r2SCAN meta-GGA predicts that Ir2CoAl3 in C2/m (-1.2% uniaxial strain along [010]) has a computed energy band gap of 0.0 eV.